DFT results

- Ta2Nb2AsP3 [#25]: hybrid DFT (HSE06) volume 16.0 Å³ per atom
- NaCdAs [#187]: DFT (LDA) (remark: without LO-TO splitting) highest zone-center phonon frequency 219 cm⁻¹
- ramsdellite-type titanium dioxide, pressurized to 20 GPa: HSE06+BSE binding energy of the lowest direct exciton 0.447 eV, energy of the lowest bright exciton 3.479 eV, refractive index at 589 nm with excitons 2.733 [observed: TiO2 (anatase, I41/amd) at ambient pressure: refractive index = 2.52 (mean index); TiO2 (rutile, P42/mnm) at ambient pressure: exciton binding energy = 4 meV]
- Sn2SSe2Te [#156]: DFT (LDA) volume 24.8 Å³ per atom
- titanium orthosilicate [#65]: BLYP (remark: without LO-TO splitting) highest zone-center phonon frequency 812 cm⁻¹
- LaTiNiAs2 [#119]: DFT (r2SCAN) formation energy -1.05 eV per atom
- CuC2N2S2 [#2]: r²SCAN+D3(BJ) (remark: not the ground state) formation energy 0.19 eV per atom
- titanium monoselenide [#187]: BEEF-vdW lowest optical phonon at the zone centre (negative if imaginary) 251.4 cm⁻¹
- Al7P4As3 [R3]: r²SCAN+SOC formation energy -0.70 eV per atom
- Sb4O7 [#2]: DFT (r2SCAN) calculated band gap 3.03 eV
- Heusler Co2MnSb [#225], pressurized to 3 GPa: PBEsol+DMFT largest lasting moment of a d shell in the paramagnet 3.572 μB, largest instantaneous moment of a d shell 3.711 μB
- ZrPtAl [#194]: MS0 density of states within about 0.2 eV of the Fermi level 0.574 states/eV per atom
- In3Al2P5 [#119]: PET-OMat-S (machine-learned potential) elastic constant C44 48.47 GPa, Poisson's ratio (Hill average) 0.268, Vickers hardness (empirical estimate) 5.610 GPa, longitudinal speed of sound in a polycrystal 5.535 km/s, transverse speed of sound in a polycrystal 3.116 km/s, elastic Debye temperature 357.8 K
- In2GaAlSb3As [P1], +1% biaxial strain in the (001) plane: DFT (PBEsol) volume 30.2 Å³ per atom
- CuAgGeS2Te [Cm], +3% biaxial strain in the (010) plane: DFT (PBEsol) energy relative to the unstrained cell 13.82 meV/atom, mean in-plane stress, positive in tension 3.249 GPa
- PtGaAl2 [#63]: DFT (r2SCAN) density 8.027 g/cm³, mean distance to the nearest neighbour 2.565 Å, lattice constant a 3.766 Å, lattice constant b 8.911 Å, lattice constant c 7.861 Å, mean distance from the Pt site to its 9 nearest neighbours 2.608 Å